Compound & Space group & System & Functional & Remark & CBM effective mass [mₑ] \\
\hline
ordered MoS$_{1.5}$Se$_{0.5}$ & - & isolated sheet & GFN1-xTB (tight binding) & - & 0.55 \\
ordered Ti$_{0.5}$Hf$_{0.5}$C & R3m & - & TPSS & - & 0.47 \\
Sr$_2$CaCl$_6$ & I4/mmm & - & DFT-PBE & - & 0.44 \\
ordered Sr$_{0.5}$Ba$_{0.5}$Mg$_2$Sb$_2$ & P2/m & - & PBEsol+U & doubtful & 0.29 \\
TlCsI2 & #123 & - & DFT-PBE & doubtful & 0.30 \\
GeSi3O8 & C2 & - & DFT-PBEsol & - & 0.59 \\
LuGa$_2$AlO$_6$ & R3 & - & DFT (LDA) & - & 0.32 \\
ZrGeSi$_2$O$_8$ & C2/m & (001) plane strained biaxially by +1.6% & DFT (r2SCAN) & - & 1.16 \\
Sc$_3$AlO$_6$ & Cm & - & DFT-PBE & - & 1.50 \\
HfSnO$_4$ & P2/c & (010) plane strained biaxially by -3.6% & mBJ & - & 0.60 \\
ordered Ga$_{0.2}$Al$_{0.8}$P & Imm2 & - & DFT-PBEsol & doubtful & 0.33 \\
ordered Cd$_{0.625}$Hg$_{0.375}$S$_{0.875}$Se$_{0.125}$ & R3m & - & LAK & - & 0.10 \\
Y$_2$GeSiO$_7$ & Cm & - & WC & - & 0.47 \\
ordered In$_{0.25}$Ga$_{0.75}$Se & P3m1 & in the InGa$_3$S$_4$ lattice & PBE+D3(BJ) & doubtful & 0.43 \\
ordered Ba$_{0.5}$Sr$_{0.5}$TiO$_3$ & P4/mmm & uniaxial [001] strain of +1% & r2SCAN+D3(BJ) & - & 0.62 \\
ordered Ge$_{0.2}$Si$_{0.8}$ & C2/m & uniaxial [010] strain of +3% & DFT-PBE & - & 0.31 \\